Calculated properties

isolated neutral Ru–Ba diatomic system, lowest state identified, atoms colliding head-on, vs. initial relative kinetic energy by scalar-relativistic CCSD(T) (remark: not checked against measurements) → apsis of the collision at 3000 eV 0.519 Å
asymmetric 61.9° grain boundary (1 -5 5)/(-7 -1 1) (Σ17) in fcc Ag by r²SCAN + Landauer transport (remark: this method missed its lab check) → area-normalized resistance 0.152 fΩ m², mean electron reflectance with the (1 -5 5) grain as the incident side 13.5 %, mean electron reflectance with the (-7 -1 1) grain as the incident side 10.3 %, ballistic Landauer conductance per unit area 0.7814 ×10¹⁵ S/m²
CCCC* → CCC* + C* on Al-terminated Al3Ta(110) by harmonic transition-state theory on optB88-vdW//rev-vdW-DF2 (remark: the same calculation in rev-vdW-DF2 missed its lab check on barriers) → 200 °C forward rate constant, log10(k/s⁻¹) -2.2, 300 °C forward rate constant, log10(k/s⁻¹) 0.6, 400 °C forward rate constant, log10(k/s⁻¹) 2.6, log10 of the reverse rate constant in s⁻¹ at 300 °C, per site at unit coverages -4.9
a-InGaZnO4 (cooling rate 3 K/ps), Zn atom (bonded to 4 O; 1.87 Å from the defect) at an O vacancy (charge +2; the missing O was bonded to 2 Ga and 1 Zn; nearest metals Ga at 1.9 Å, Zn at 1.9 Å, Ga at 2.0 Å, Zn at 3.2 Å and Zn at 3.3 Å) by HSE06 on r²SCAN geometries (remark: such values missed their lab check; a learned potential made the glass) → nuclear quadrupole coupling constant C_Q of ⁶⁷Zn 20.0 MHz
CHCHCHCHCH* + O* → CHCHCHCHC* + OH* on W(110) by rev-vdW-DF2 → carbon-hydrogen distance in the activated complex (bond being broken) 1.57 Å, hydrogen-oxygen distance in the activated complex (bond being formed) 1.21 Å, imaginary frequency of the transition state (magnitude, rigid slab) 1323 1/cm, net adsorbate charge at the transition state from Bader analysis -2.83 e, zero-point energy correction to the forward activation energy -0.10 eV
amorphous SiO2 surface with 4.1 OH nm⁻², etch step (*O)2SiF(OH) + H2O(g) → (*O)SiF(OH)2 + *OH (H2O breaking the Si-O back bond), initial Si site coordination: 1 F at 1.59 Å + 3 O at 1.59/1.61/1.63 Å, A_cell = 1.45 nm² by r²SCAN+rVV10 (remark: this method missed its lab check on barriers; one patch of a glass that a learned potential made; one site of one small amorphous model; the reference surface relaxed to a lower form; the surface is metastable, as it has a lower form) → activation barrier relative to the adsorbed state 1.42 eV, transition state energy with respect to the separated reactants 0.60 eV, activation energy of the reverse reaction 0.76 eV
Si(100)-(2×1):Cl with Cl–Si–Si–Cl dimers, reacted AlMe2Cl (split into CH3AlCl2 (with Cl from the slab, with no bond to the surface) and CH3 (on Si)), surface coverage 0.85 nm⁻² by r²SCAN on r²SCAN+rVV10 geometries (remark: other products may be lower) → adsorbate-induced vacuum level shift relative to the adsorbate-free surface 0.05 eV
polar orthorhombic Hf0.5Zr0.5O2 (space group Pca2₁), (011) film, equibiaxial strain +1%, one SQS realization, cell contents Hf16Zr16O64 by r2SCAN (remark: not checked against measurements) → lattice constant a 5.319 Å, lattice parameter b 5.053 Å, unit-cell parameter c 5.087 Å
Hf0.5Zr0.5O2 (polar orthorhombic Pca2₁) doped with Ca on 3.12% of the cation sublattice and charge-balanced by vacancies on 1.56% of O sites, (001) thin film, in-plane biaxial strain -3%, one Zr16Hf15CaO63 quasirandom supercell, homogeneous ferroelectric switching along the Pbcm path in which O²⁻ penetrates the cation planes by r²SCAN+rVV10 → mean anion shift relative to the cation sublattice 0.686 Å, effective charge per anion over the polarization reversal path -1.93 e
amorphous In-Ga-Zn oxide (In:Ga:Zn = 5:1:3), Zn atom (bonded to 4 O; 2.89 Å from the defect) at interstitial H (charge -1; as a hydroxyl; nearest metals Zn at 2.4 Å, In at 2.6 Å, Zn at 2.6 Å, In at 2.7 Å and Zn at 2.9 Å) by LAK on r²SCAN geometries (remark: such values missed their lab check; a learned potential made the glass; it may ionize in a larger cell; metals trap two of the electrons, and in HSE06 such forms are almost never as stable as charge +1; includes a lasting rearrangement of the glass) → nuclear quadrupole coupling constant C_Q of ⁶⁷Zn -17.0 MHz
wurtzite AlN co-doped with Mg (8.33% of cation sites) and Ti (8.33% of cation sites), stress-free, Al40Mg4Ti4N48 SQS supercell, one configuration by r²SCAN+rVV10 (remark: not checked against measurements) → lattice constant a 3.147 Å, unit-cell parameter c 4.979 Å
Al interstitial in a-Ta75Si25, relaxed from the largest voids, site-averaged by r2SCAN (remark: this method missed its lab check; a learned potential made the glass; single hops understate the barrier to diffusion) → minimum migration energy for one hop 0.84 eV, dissolution energy at the saddle point of the lowest-barrier hop, relative to bulk Al 1.81 eV